With DFT-PBEsol, we obtain for Zr5Si4 (space group P41212) a bulk modulus B of 144 GPa. Calculations on a (100)-oriented surface of IrMgNd4 (space group No. 216) with DFT-r2SCAN yield a surface energy σ of 1.02 J/m². With r2SCAN+rVV10, we obtain for TlCu4Se3 (space group P4/mmm) a volumetric mass density of 7.62 g cm⁻³, an E_hull (compound itself excluded from the hull) of 20 meV per atom, an atomization energy per atom of 3.61 eV atom⁻¹ and a density of states at the Fermi energy of 0.33 per eV per atom. With r2SCAN+U, we obtain for FeAlTiO5 (space group Cm) a formation enthalpy of -2.77 eV atom⁻¹. With DFT-HSE06, we obtain for SnHgAg2Te2S2 (space group No. 5) a theoretical VBM–CBM gap of 0.75 eV. Calculations on AlInSrTe4 (space group No. 23) with DFT-r2SCAN yield a theoretical VBM–CBM gap of 1.49 eV. Calculations on ordered PbZr0.5Ti0.5O3 (space group No. 99) with r2SCAN with spin-orbit coupling yield a proportion of Rashba-type spin texture at the CB edge calculated with r²SCAN of 100 %, a fraction of the CBM spin texture along a single axis (r2SCAN) of 50 %, an overall single-axis fraction of the CBM spin texture (r2SCAN) of 50 % and a ΔE_valley (VBM, r2SCAN) of 0.000 meV. Calculations on RbSc3S4 (space group P63/mmc) with r2SCAN, for its lowest face yield a specific surface energy of 0.46 J/m² and a work function of 2.17 eV.